| formula | space group | theory | result |
|---|---|---|---|
| Ag3SF6 | Cmc21, #36 | r2SCAN+rVV10 | occupation n_4d per Ag atom 9.9; barycentre of the filled part of the Ag 4d band referenced to the Fermi energy -3.69 eV; occupation n_3p per S atom 1.8; barycentre of the filled part of the S 3p band referenced to the Fermi energy -9.23 eV; occupation n_2p per F atom 5.4; barycentre of the filled part of the F 2p band referenced to the Fermi energy -6.06 eV |
| C12H10N2O3 | P-1, #2 | r2SCAN+rVV10 | occupation n_2p per C atom 2.8; occupied C 2p band centre relative to the VBM -4.76 eV; occupation n_1s per H atom 0.7; occupied H 1s band centre relative to the VBM -5.77 eV; occupation n_2p per O atom 4.4; occupied O 2p band centre relative to the VBM -3.52 eV |